Simulation summary

- Ag₂Si₃ (P3̄m1): PET-OMAD-S (machine-learned potential) (remark: without LO-TO splitting) top zone-centre optical mode 460 cm⁻¹
- Hg₂Zn₅S₇ (I4̄m2), -1% biaxial strain in the (001) plane: r2SCAN meta-GGA mean atomic volume 21 Å³/atom